First-principles data

When an O atom (bonded to 1 In, 1 Ga and 1 Zn; 3.14 Å from the defect) at interstitial H (charge -1; as a hydroxyl; nearest metals Zn at 2.4 Å, Zn at 2.6 Å, Zn at 2.6 Å, Ga at 2.7 Å and In at 2.7 Å) in amorphous In-Ga-Zn oxide (In:Ga:Zn = 1:1:4) is calculated with HSE06 on r²SCAN geometries (remark: such values missed their lab check; a learned potential made the glass; the structure isn't a minimum in HSE06; it may ionize in a larger cell; metals trap two of the electrons, and in HSE06 such forms are almost never as stable as charge +1), the NQCC C_Q for ¹⁷O is 5.31 MHz.

When cation-codoped polar orthorhombic ZrO2 containing La (3.12% of cation sites) and Nb (3.12% of cation sites) (zero stress, single Zr30LaNbO64 SQS, homogeneous polarization switching via the tetragonal phase) is calculated with r²SCAN+rVV10 (remark: not checked against measurements), the ferroelectric switching barrier is 35.2 meV per formula unit, the energy of the switched state relative to the initial state, with the dopant sites unchanged is -4.3 meV per formula unit and the spontaneous polarization Ps (half the switched charge along c) is 52.6 μC cm⁻².